monoclinic NiAgZn4 [#12], (100) face, 4.3-Å-thick slab by PBEsol+DMFT -> largest long-lived d-shell local moment in the paramagnetic state 0.051 μB, instantaneous d-shell moment (maximum over sites) 0.807 μB, quasiparticle mass renormalization 1.056
trigonal FeCo4 [#164] by PBEsol+DMFT -> largest long-lived d-shell local moment in the paramagnetic state 1.235 μB, instantaneous d-shell moment (maximum over sites) 2.165 μB, quasiparticle mass renormalization 2.067
tetragonal MgMnAu14 [#123] by PBEsol+DMFT -> largest long-lived d-shell local moment in the paramagnetic state 3.983 μB, instantaneous d-shell moment (maximum over sites) 4.055 μB
cubic FeRhCoGa [#216] by PBEsol+DMFT -> largest long-lived d-shell local moment in the paramagnetic state 2.783 μB, instantaneous d-shell moment (maximum over sites) 2.946 μB
tetragonal FeIr4Zn [#123], (110) face, 7.6-Å-thick slab by PBEsol+DMFT (remark: not the ground state) -> largest long-lived d-shell local moment in the paramagnetic state 2.202 μB, instantaneous d-shell moment (maximum over sites) 2.601 μB
tetragonal Fe2Co2Ni [#107], (100) face, 4.9-Å-thick slab by PBEsol+DMFT -> largest long-lived d-shell local moment in the paramagnetic state 2.514 μB, instantaneous d-shell moment (maximum over sites) 2.755 μB
hexagonal Ti4CrAlN2 [#187], (11-20) face, 5.9-Å-thick slab by PBEsol+DMFT -> largest long-lived d-shell local moment in the paramagnetic state 4.289 μB, instantaneous d-shell moment (maximum over sites) 4.393 μB
tetragonal LaRhPdSi2 [#119], (100) face, 4.1-Å-thick slab by PBEsol+DMFT -> largest long-lived d-shell local moment in the paramagnetic state 0.052 μB, instantaneous d-shell moment (maximum over sites) 1.153 μB, quasiparticle mass renormalization 1.019
orthorhombic Ti6MoCo5 [#71], (001) face, 12.6-Å-thick slab by PBEsol+DMFT -> largest long-lived d-shell local moment in the paramagnetic state 0.263 μB, instantaneous d-shell moment (maximum over sites) 1.695 μB, quasiparticle mass renormalization 1.338
tetragonal CrMnRh6 [#123] by PBEsol+DMFT -> largest long-lived d-shell local moment in the paramagnetic state 3.432 μB, instantaneous d-shell moment (maximum over sites) 3.644 μB
CrMo2C2 [C2/m] by PBEsol+DMFT -> largest long-lived d-shell local moment in the paramagnetic state 1.133 μB, instantaneous d-shell moment (maximum over sites) 2.175 μB, quasiparticle mass renormalization 1.951
tetragonal MgRu2Ge2 [#139] by PBEsol+DMFT -> largest long-lived d-shell local moment in the paramagnetic state 0.044 μB, instantaneous d-shell moment (maximum over sites) 1.419 μB, quasiparticle mass renormalization 1.145
rhombohedral CoCu6Al [#166] by PBEsol+DMFT -> largest long-lived d-shell local moment in the paramagnetic state 1.320 μB, instantaneous d-shell moment (maximum over sites) 1.699 μB
CaNiAsN [P4/nmm], Sr substituting for Ca, 1 in 8 by PBEsol+DMFT -> largest long-lived d-shell local moment in the paramagnetic state 0.026 μB, instantaneous d-shell moment (maximum over sites) 0.802 μB
cubic Ru9Zn7Sb8 [#225], Ge on the Sb site (Ge_{Sb}) (4-fold site), 1 in every 8 substituted by PBEsol+DMFT -> largest long-lived d-shell local moment in the paramagnetic state 0.156 μB, instantaneous d-shell moment (maximum over sites) 1.423 μB
CdP2 [Pna21], Fe substituting for Cd, 1 in 8 by PBEsol+DMFT -> largest long-lived d-shell local moment in the paramagnetic state 3.802 μB, instantaneous d-shell moment (maximum over sites) 3.846 μB
rhombohedral Ti3InN [#166], S on the N site (S_{N}), 1 in every 7 substituted by PBEsol+DMFT -> largest long-lived d-shell local moment in the paramagnetic state 0.317 μB, instantaneous d-shell moment (maximum over sites) 1.654 μB
wolframite NiWO4, As on the O site (As_{O}) (next to 2 Ni and 1 W), 1 in every 16 substituted by PBEsol+DMFT (remark: not the ground state) -> largest long-lived d-shell local moment in the paramagnetic state 1.884 μB, instantaneous d-shell moment (maximum over sites) 1.922 μB
tetragonal FeGa3 [#136] by PBEsol+DMFT -> largest long-lived d-shell local moment in the paramagnetic state 0.000 μB, instantaneous d-shell moment (maximum over sites) 1.666 μB
cubic Y2Mo2O7 [#227] by PBEsol+DMFT -> largest long-lived d-shell local moment in the paramagnetic state 1.672 μB, instantaneous d-shell moment (maximum over sites) 2.146 μB
orthorhombic CrAlSe3 [#36] by PBEsol+DMFT -> largest long-lived d-shell local moment in the paramagnetic state 3.261 μB, instantaneous d-shell moment (maximum over sites) 3.456 μB
cubic Mn2FeGa [#225], (110) face, 6.1-Å-thick slab by PBEsol+DMFT -> largest long-lived d-shell local moment in the paramagnetic state 3.394 μB, instantaneous d-shell moment (maximum over sites) 3.573 μB
MnPt8 [I4/mmm] by PBEsol+DMFT -> largest long-lived d-shell local moment in the paramagnetic state 3.900 μB, instantaneous d-shell moment (maximum over sites) 4.014 μB
tetragonal Ir2CuO6 [#136] by PBEsol+DMFT -> largest long-lived d-shell local moment in the paramagnetic state 0.349 μB, instantaneous d-shell moment (maximum over sites) 0.919 μB
cubic In3S4 [#227], Ni on the In site (Ni_{In}) (4-fold site), 16.7% Ni doping by PBEsol+DMFT -> largest long-lived d-shell local moment in the paramagnetic state 0.912 μB, instantaneous d-shell moment (maximum over sites) 1.056 μB
tetragonal Ba2FeBiO6 [#139] by PBEsol+DMFT (remark: not the ground state) -> largest long-lived d-shell local moment in the paramagnetic state 3.326 μB, instantaneous d-shell moment (maximum over sites) 3.536 μB
NbTl2F4 [Fmmm] by PBEsol+DMFT -> largest long-lived d-shell local moment in the paramagnetic state 0.942 μB, instantaneous d-shell moment (maximum over sites) 1.261 μB
TiNi3Al4 [I4/mmm], (100) surface, 3.9 Å film by PBEsol+DMFT -> largest long-lived d-shell local moment in the paramagnetic state 0.762 μB, instantaneous d-shell moment (maximum over sites) 1.785 μB, quasiparticle mass renormalization 1.422
Co6BGe2 [P-62m] by PBEsol+DMFT -> largest long-lived d-shell local moment in the paramagnetic state 0.502 μB, instantaneous d-shell moment (maximum over sites) 1.485 μB
orthorhombic Ni5Sn [#65], (100) face, 3.7-Å-thick slab by PBEsol+DMFT -> largest long-lived d-shell local moment in the paramagnetic state 0.399 μB, instantaneous d-shell moment (maximum over sites) 1.022 μB, quasiparticle mass renormalization 2.694
tetragonal CaZrFe4Si4 [#123] by PBEsol+DMFT -> largest long-lived d-shell local moment in the paramagnetic state 0.394 μB, instantaneous d-shell moment (maximum over sites) 1.705 μB
orthorhombic LiFeO2 [#63] by PBEsol+DMFT -> largest long-lived d-shell local moment in the paramagnetic state 4.704 μB, instantaneous d-shell moment (maximum over sites) 4.730 μB